DFT results

When Ag₃Ca₅ (space group #140) (at the r2SCAN equilibrium geometry) is calculated with r2SCAN + Boltzmann transport with a constant mean free path (remark: not checked against measurements), the three-axis average of the transverse orbital MR at a field-mean free path product of 100 T nm is 8.0 %, the three-axis average of the transverse orbital MR at a field-mean free path product of 1000 T nm is 130 %, the orbital contribution to the longitudinal magnetoresistance at Bλ = 100 T nm, averaged over x, y and z is 4.9 % and the orbital contribution to the longitudinal magnetoresistance at Bλ = 1000 T nm, averaged over x, y and z is 54 %.
When Tl₅Sr₃ (space group #63) (r2SCAN-relaxed structure, b < a < c) is calculated with r2SCAN + spin-orbit coupling + Boltzmann transport with a constant mean free path (remark: not checked against measurements), the three-axis average of the transverse orbital MR at a field-mean free path product of 100 T nm is 4.0 %, the three-axis average of the transverse orbital MR at a field-mean free path product of 1000 T nm is 84 %, the orbital contribution to the longitudinal magnetoresistance at Bλ = 100 T nm, averaged over x, y and z is 1.4 % and the orbital contribution to the longitudinal magnetoresistance at Bλ = 1000 T nm, averaged over x, y and z is 28 %.
When GaBaGe (space group #194) (at the r2SCAN equilibrium geometry) is calculated with HSE06 + Boltzmann transport with a constant mean free path (remark: not checked against measurements), the three-axis average of the transverse orbital MR at a field-mean free path product of 100 T nm is 0.83 %, the three-axis average of the transverse orbital MR at a field-mean free path product of 1000 T nm is 34 %, the orbital contribution to the longitudinal magnetoresistance at Bλ = 100 T nm, averaged over x, y and z is 0.16 % and the orbital contribution to the longitudinal magnetoresistance at Bλ = 1000 T nm, averaged over x, y and z is 6.7 %.
We ran PBEsol + Boltzmann transport with a constant mean free path on NaZnSb (space group P4/nmm) (r2SCAN structure) (remark: not checked against measurements; it has a gap, or nearly one, in some functional, so may be no metal) and found that its three-axis average of the transverse orbital MR at a field-mean free path product of 100 T nm is 6.2 %, its three-axis average of the transverse orbital MR at a field-mean free path product of 1000 T nm is 140 %, its orbital contribution to the longitudinal magnetoresistance at Bλ = 100 T nm, averaged over x, y and z is 2.2 % and its orbital contribution to the longitudinal magnetoresistance at Bλ = 1000 T nm, averaged over x, y and z is 16 %.
When Ga₆La (space group #125) (at the r2SCAN equilibrium geometry) is calculated with LAK + Boltzmann transport with a constant mean free path (remark: not checked against measurements), the three-axis average of the transverse orbital MR at a field-mean free path product of 100 T nm is 4.3 %, the three-axis average of the transverse orbital MR at a field-mean free path product of 1000 T nm is 96 %, the orbital contribution to the longitudinal magnetoresistance at Bλ = 100 T nm, averaged over x, y and z is 0.43 % and the orbital contribution to the longitudinal magnetoresistance at Bλ = 1000 T nm, averaged over x, y and z is 4.6 %.
We ran LAK + Boltzmann transport with a constant mean free path on La4C2Cl5 (space group Immm) (r2SCAN structure, axes a < b < c) (remark: not checked against measurements; without dispersion, so weakly bound layers or chains may lie too far apart) and found that its three-axis average of the transverse orbital MR at a field-mean free path product of 100 T nm is 0.83 %, its three-axis average of the transverse orbital MR at a field-mean free path product of 1000 T nm is 52 %, its orbital contribution to the longitudinal magnetoresistance at Bλ = 100 T nm, averaged over x, y and z is 0.35 % and its orbital contribution to the longitudinal magnetoresistance at Bλ = 1000 T nm, averaged over x, y and z is 8.0 %.
We ran r2SCAN + Boltzmann transport with a constant mean free path on CsCl-type RuSc (at the r2SCAN equilibrium geometry) (remark: not checked against measurements) and found that its three-axis average of the transverse orbital MR at a field-mean free path product of 100 T nm is 0.81 %, its three-axis average of the transverse orbital MR at a field-mean free path product of 1000 T nm is 21 %, its orbital contribution to the longitudinal magnetoresistance at Bλ = 100 T nm, averaged over x, y and z is 0.17 % and its orbital contribution to the longitudinal magnetoresistance at Bλ = 1000 T nm, averaged over x, y and z is 5.5 %.
When ZnPdY (space group #189) (at the r2SCAN equilibrium geometry) is calculated with r2SCAN + Boltzmann transport with a constant mean free path (remark: not checked against measurements), the three-axis average of the transverse orbital MR at a field-mean free path product of 100 T nm is 2.9 %, the three-axis average of the transverse orbital MR at a field-mean free path product of 1000 T nm is 60 %, the orbital contribution to the longitudinal magnetoresistance at Bλ = 100 T nm, averaged over x, y and z is 1.8 % and the orbital contribution to the longitudinal magnetoresistance at Bλ = 1000 T nm, averaged over x, y and z is 29 %.
When Y3ReB7 (space group Cmcm) (r2SCAN structure, axes a < c < b) is calculated with r2SCAN + spin-orbit coupling + Boltzmann transport with a constant mean free path (remark: not checked against measurements), the three-axis average of the transverse orbital MR at a field-mean free path product of 100 T nm is 3.0 %, the three-axis average of the transverse orbital MR at a field-mean free path product of 1000 T nm is 86 %, the orbital contribution to the longitudinal magnetoresistance at Bλ = 100 T nm, averaged over x, y and z is 1.4 % and the orbital contribution to the longitudinal magnetoresistance at Bλ = 1000 T nm, averaged over x, y and z is 26 %.
We ran PBEsol + Boltzmann transport with a constant mean free path on Nb₄KO₆ (space group #123) (at the r2SCAN equilibrium geometry) (remark: not checked against measurements) and found that its three-axis average of the transverse orbital MR at a field-mean free path product of 100 T nm is 0.54 %, its three-axis average of the transverse orbital MR at a field-mean free path product of 1000 T nm is 24 %, its orbital contribution to the longitudinal magnetoresistance at Bλ = 100 T nm, averaged over x, y and z is 0.16 % and its orbital contribution to the longitudinal magnetoresistance at Bλ = 1000 T nm, averaged over x, y and z is 5.1 %.
When Ir₄YB₄ (space group #86) (at the r2SCAN equilibrium geometry) is calculated with PBEsol + Boltzmann transport with a constant mean free path (remark: not checked against measurements), the three-axis average of the transverse orbital MR at a field-mean free path product of 100 T nm is 2.3 %, the three-axis average of the transverse orbital MR at a field-mean free path product of 1000 T nm is 57 %, the orbital contribution to the longitudinal magnetoresistance at Bλ = 100 T nm, averaged over x, y and z is 1.0 % and the orbital contribution to the longitudinal magnetoresistance at Bλ = 1000 T nm, averaged over x, y and z is 26 %.
We ran PBEsol + Boltzmann transport with a constant mean free path on In₃La (space group #221) (at the r2SCAN equilibrium geometry) (remark: not checked against measurements) and found that its three-axis average of the transverse orbital MR at a field-mean free path product of 100 T nm is 2.3 %, its three-axis average of the transverse orbital MR at a field-mean free path product of 1000 T nm is 46 %, its orbital contribution to the longitudinal magnetoresistance at Bλ = 100 T nm, averaged over x, y and z is 1.6 % and its orbital contribution to the longitudinal magnetoresistance at Bλ = 1000 T nm, averaged over x, y and z is 26 %.
When B11 AgZr (space group #129) (at the r2SCAN equilibrium geometry) is calculated with r2SCAN + Boltzmann transport with a constant mean free path (remark: not checked against measurements), the three-axis average of the transverse orbital MR at a field-mean free path product of 100 T nm is 0.38 %, the three-axis average of the transverse orbital MR at a field-mean free path product of 1000 T nm is 20 %, the orbital contribution to the longitudinal magnetoresistance at Bλ = 100 T nm, averaged over x, y and z is 0.25 % and the orbital contribution to the longitudinal magnetoresistance at Bλ = 1000 T nm, averaged over x, y and z is 11 %.
When CrB-type niobium monoboride (r2SCAN-relaxed structure, c < a < b) is calculated with LAK + Boltzmann transport with a constant mean free path (remark: not checked against measurements), the three-axis average of the transverse orbital MR at a field-mean free path product of 100 T nm is 1.3 %, the three-axis average of the transverse orbital MR at a field-mean free path product of 1000 T nm is 48 %, the orbital contribution to the longitudinal magnetoresistance at Bλ = 100 T nm, averaged over x, y and z is 0.87 % and the orbital contribution to the longitudinal magnetoresistance at Bλ = 1000 T nm, averaged over x, y and z is 28 %.
When orthorhombic cupric selenide (structure optimized with r2SCAN, axes chosen so that c > b > a) is calculated with r2SCAN + spin-orbit coupling + Boltzmann transport with a constant mean free path (remark: not checked against measurements), the three-axis average of the transverse orbital MR at a field-mean free path product of 100 T nm is 2.8 %, the three-axis average of the transverse orbital MR at a field-mean free path product of 1000 T nm is 84 %, the orbital contribution to the longitudinal magnetoresistance at Bλ = 100 T nm, averaged over x, y and z is 0.52 % and the orbital contribution to the longitudinal magnetoresistance at Bλ = 1000 T nm, averaged over x, y and z is 6.8 %.
When CdHg₂ (space group #139) (at the r2SCAN equilibrium geometry) is calculated with HSE06 + Boltzmann transport with a constant mean free path (remark: not checked against measurements; the lattice has imaginary phonons at 295 K in one or more functionals), the three-axis average of the transverse orbital MR at a field-mean free path product of 100 T nm is 2.1 %, the three-axis average of the transverse orbital MR at a field-mean free path product of 1000 T nm is 44 %, the orbital contribution to the longitudinal magnetoresistance at Bλ = 100 T nm, averaged over x, y and z is 1.5 % and the orbital contribution to the longitudinal magnetoresistance at Bλ = 1000 T nm, averaged over x, y and z is 24 %.
When SrLiGe₂ (space group #62) (r2SCAN-relaxed structure, b < a < c) is calculated with LAK + Boltzmann transport with a constant mean free path (remark: not checked against measurements), the three-axis average of the transverse orbital MR at a field-mean free path product of 100 T nm is 0.71 %, the three-axis average of the transverse orbital MR at a field-mean free path product of 1000 T nm is 36 %, the orbital contribution to the longitudinal magnetoresistance at Bλ = 100 T nm, averaged over x, y and z is 0.44 % and the orbital contribution to the longitudinal magnetoresistance at Bλ = 1000 T nm, averaged over x, y and z is 14 %.
When Rh₅Ge₃ (space group #55) (r2SCAN-relaxed structure, c < a < b) is calculated with PBEsol + Boltzmann transport with a constant mean free path (remark: not checked against measurements), the three-axis average of the transverse orbital MR at a field-mean free path product of 100 T nm is 2.7 %, the three-axis average of the transverse orbital MR at a field-mean free path product of 1000 T nm is 59 %, the orbital contribution to the longitudinal magnetoresistance at Bλ = 100 T nm, averaged over x, y and z is 1.1 % and the orbital contribution to the longitudinal magnetoresistance at Bλ = 1000 T nm, averaged over x, y and z is 22 %.
When LiSr2Ge3 (space group Fddd) (r2SCAN structure, axes a < b < c) is calculated with r2SCAN + Boltzmann transport with a constant mean free path (remark: not checked against measurements; its Fermi surface is small, so slight doping could change this greatly), the three-axis average of the transverse orbital MR at a field-mean free path product of 100 T nm is 3.5 %, the three-axis average of the transverse orbital MR at a field-mean free path product of 1000 T nm is 130 %, the orbital contribution to the longitudinal magnetoresistance at Bλ = 100 T nm, averaged over x, y and z is 1.4 % and the orbital contribution to the longitudinal magnetoresistance at Bλ = 1000 T nm, averaged over x, y and z is 15 %.
We ran r2SCAN + Boltzmann transport with a constant mean free path on PtCaAs (space group #109) (at the r2SCAN equilibrium geometry) (remark: not checked against measurements) and found that its three-axis average of the transverse orbital MR at a field-mean free path product of 100 T nm is 3.9 %, its three-axis average of the transverse orbital MR at a field-mean free path product of 1000 T nm is 82 %, its orbital contribution to the longitudinal magnetoresistance at Bλ = 100 T nm, averaged over x, y and z is 1.3 % and its orbital contribution to the longitudinal magnetoresistance at Bλ = 1000 T nm, averaged over x, y and z is 14 %.
We ran PBEsol + Boltzmann transport with a constant mean free path on CaGe (space group #63) (r2SCAN-relaxed structure, c < a < b) (remark: not checked against measurements) and found that its three-axis average of the transverse orbital MR at a field-mean free path product of 100 T nm is 0.77 %, its three-axis average of the transverse orbital MR at a field-mean free path product of 1000 T nm is 30 %, its orbital contribution to the longitudinal magnetoresistance at Bλ = 100 T nm, averaged over x, y and z is 0.30 % and its orbital contribution to the longitudinal magnetoresistance at Bλ = 1000 T nm, averaged over x, y and z is 7.8 %.
When Ag₂Sr (space group #74) (structure optimized with r2SCAN, axes chosen so that c > b > a) is calculated with HSE06 + Boltzmann transport with a constant mean free path (remark: not checked against measurements), the three-axis average of the transverse orbital MR at a field-mean free path product of 100 T nm is 2.2 %, the three-axis average of the transverse orbital MR at a field-mean free path product of 1000 T nm is 51 %, the orbital contribution to the longitudinal magnetoresistance at Bλ = 100 T nm, averaged over x, y and z is 1.3 % and the orbital contribution to the longitudinal magnetoresistance at Bλ = 1000 T nm, averaged over x, y and z is 18 %.
When Pb₃AgZr₅ (space group #193) (at the r2SCAN equilibrium geometry) is calculated with r2SCAN + spin-orbit coupling + Boltzmann transport with a constant mean free path (remark: not checked against measurements), the three-axis average of the transverse orbital MR at a field-mean free path product of 100 T nm is 4.3 %, the three-axis average of the transverse orbital MR at a field-mean free path product of 1000 T nm is 93 %, the orbital contribution to the longitudinal magnetoresistance at Bλ = 100 T nm, averaged over x, y and z is 2.0 % and the orbital contribution to the longitudinal magnetoresistance at Bλ = 1000 T nm, averaged over x, y and z is 33 %.
We ran r2SCAN + Boltzmann transport with a constant mean free path on Pb₅Ba₃ (space group #63) (r2SCAN-relaxed structure, b < a < c) (remark: not checked against measurements) and found that its three-axis average of the transverse orbital MR at a field-mean free path product of 100 T nm is 3.1 %, its three-axis average of the transverse orbital MR at a field-mean free path product of 1000 T nm is 84 %, its orbital contribution to the longitudinal magnetoresistance at Bλ = 100 T nm, averaged over x, y and z is 2.0 % and its orbital contribution to the longitudinal magnetoresistance at Bλ = 1000 T nm, averaged over x, y and z is 33 %.